According to PET-MAD-S 1.6 (machine-learned potential), V substituting for Mo (site 1 of 2) in Hg2Mo2O7 (P-1) (1 in 8) has a substitution energy of -0.09 eV.
At the r2SCAN level, orthorhombic B1 Se3 Y4 (Cmmm) shows a lattice parameter along the a axis of 8.155 angstrom, a length of lattice vector b of 11.39 angstrom, a cell length c of 3.976 angstrom, a mass density of 5.425 g/cm3, an average distance from each atom to its closest neighbor of 2.739 angstrom and a mean bond length at the Se site for 6-fold coordination of 2.923 angstrom.
According to r2SCAN, cubic TiMnCo4 intermetallic (F-43m) (remark: doubtful) has a D(E) averaged from about 0.4 eV below to about 0.4 eV above E_F of 0.880 states/eV per atom, a spin polarization ratio near the Fermi energy of -52.37 % and a max. atomic spin moment m_s of 3.758 Bohr magnetons.
At the r²SCAN+SOC level, orthorhombic VIr5 intermetallic (Cmmm) shows a D(E) averaged from about 0.2 eV below to about 0.2 eV above E_F of 0.587 states/eV per atom.
According to SCAN+rVV10, the (100) surface of LaRhGa3 (I4mm) (8.6 Å film) has a D(E) averaged from about 0.2 eV below to about 0.2 eV above E_F of 0.559 states/eV per atom.
At the HSE06 level, the point defect V_Ga⁰ in tetragonal LaIr2Ga2 intermetallic (I4/mmm) (25 atoms per supercell, pure elements as reference) (remark: doubtful: it includes the strain energy of another functional's geometry) shows a formation energy E_f of 3.30 eV.
According to optB88-vdW, the point defect Pd_Si (site 2 of 4) in triclinic O2 Si1 (P1) (site fraction 1/8) has a substitution energy of 9.43 eV.
At the vdW-DF-cx level, the point defect Ir_Si (site 5 of 5) in trigonal C1 Si1 (P3m1) (site fraction 1/20) (remark: doubtful) shows a cell spin magnetic moment of 0.500 Bohr magnetons and a max. atomic spin moment m_s of 0.194 Bohr magnetons.
At the MGGAC level, the (1 1 0) face of tetragonal HfAlC2 (hafnium aluminum carbide) (P4/mmm) (11.3 Å thin film) shows an E_vac − E_F of 4.44 eV.
At the PBEsol+DMFT level, the (1 1 0) face of tetragonal ordered TaW0.5Mo0.5 (P4/mmm) (4.5 Å thin film) shows a calculated E_gap of 0.00 eV.
According to r²SCAN+D3(BJ), triclinic Bi1 Sb1 Sc2 Te6 (P1) has a lattice parameter along the a axis of 4.220 angstrom, a length of lattice vector b of 7.309 angstrom and a cell length c of 10.52 angstrom.
According to r2SCAN, a neutral H interstitial in FeNi7 (I4/mmm) (32-atom cell, Ni-rich) (remark: doubtful: it includes the strain energy of another functional's geometry) has a formation energy E_f of 0.16 eV.